First-principles data

| Compound | Space group | Case | Functional | Remark | Result |
|---|---|---|---|---|---|
| LuVO4 | - | thin (001)-oriented layer, about 8 Å thick, orientation given in the ordered crystal's axes, with selenium in place of the outermost oxygen | DFT (r2SCAN) | - | E_vac − E_F 5.02 eV |
| YbCu4Al8 | Immm | neutral ytterbium on the copper site, 26-atom supercell, elemental reference states | OFR2 | doubtful: it includes the strain energy of another functional's geometry | formation energy E_f 3.19 eV |
| Ti5Ru4Cu | P4/m | (101) surface, 11.1 Å film | PET-MAD-S 1.6 (machine-learned potential) | - | surface energy per unit area 2.73 J/m2 |
| (100) WTiO4 surface | P21212 | film thickness 9.3 Å | hybrid DFT (HSE06) | doubtful: this k-mesh is coarse for a metal | IP 6.07 eV |
| Cd3Se2Te | Cc | - | hybrid DFT (HSE06) | - | smallest interatomic separation 2.656 Å |
| (110) ScTiIrNi surface | F-43m | film thickness 10.9 Å | PBEsol+DMFT | - | max. long-lived d moment (PM state) 0.221 μB; largest equal-time local magnetic moment of any d shell 1.626 μB; quasiparticle mass enhancement 1.223 |
| PbBiO2F | P21/m | In substituting for Pb, 1 in 6 | hybrid DFT (HSE06) | - | calculated gap between the highest occupied and lowest unoccupied levels 1.244 eV; net spin magnetic moment per cell 1 μB; maximum site-projected spin moment 0.158 μB |
| (001) Fe3Pt4Ni2 surface | C2/m | film thickness 7.6 Å | DFT (r2SCAN) | - | E_vac − E_F 4.21 eV |